DFT results

Within r2SCAN, a sheet of Hf2TaS5Se [Cm] (1 layer) is found to have a calculated band gap of 0.00 eV.
Ca₂SbBr [P6̄m2] was studied in PBE+D3(BJ), where its calculated band gap equals 1.32 eV.
A (110) film of CdS (thickness ≈ 15 Å) was studied in HSE06@PBE, where its calculated band gap equals 2.25 eV.
Within LDA, Hg₄Zn₂SeS₂Te₃ [Pm] is found to have a calculated band gap of 0.00 eV.
When Si (Fd-3m) is measured, the band gap is 1.11 eV (300 K). Si [C2/m] was studied in HSE06@PBE, where its calculated band gap equals 0.79 eV.
SnPb₂SeTe₂(101̄0) surface [P3̄m1] (7.7 Å thin film) was studied in PBEsol, where its calculated band gap equals 0.55 eV.
Within r2SCAN, Ni₈TiGeSi₆ [R3] is found to have a calculated band gap of 0.00 eV.
Within r2SCAN+rVV10, MgNi₂Ga(110) surface [Fm3̄m] (8.3 Å thin film) is found to have a calculated band gap of 0.00 eV.
Experimentally, TlInSe2 (I4/mcm) has a band gap of 1.1 eV. tetragonal TlInSe₂ was studied in r2SCAN, where its calculated band gap equals 1.04 eV.
Within HSE06+D3(BJ), CdZnTe₂ [R3m] is found to have a calculated band gap of 1.45 eV.
A sheet of MoSeTe [R3m] (3 layers) was studied in HSE06@PBE, where its calculated band gap equals 0.57 eV.
Within PBEsol, BaCaNb2O6 [P4mm] is found to have a calculated band gap of 0.00 eV.
A (10-11) film of Te (about 15 Å thick, with Se for the outermost Te) was studied in PBE, where its calculated band gap equals 0.00 eV.
Within TASK, Mg₃ZnS₃Se [Pmm2] is found to have a calculated band gap of 4.68 eV.
A (110) film of KHg₂ (approx. thickness 11 Å, Zn instead of the outermost Hg) was studied in PBEsol, where its calculated band gap equals 0.00 eV.
The (10-10) surface of InAlO3 [P63/mmc] (5.6 Å film) was studied in PBE0@PBE, where its calculated band gap equals 3.90 eV.